Computed values

Compound; Space group; Method; Wavelength of the reflectance dip [nm]; Reflectance at the dip [%]
YIrSbO; P4/nmm; r2SCAN meta-GGA; 400; 30
BaAgInSn2; I-4m2; r2SCAN meta-GGA; 490; 54
BaSnP; P4/nmm; r²SCAN+rVV10; 480; 26
ZrCo2B2; I4/mmm; r2SCAN meta-GGA; 400; 37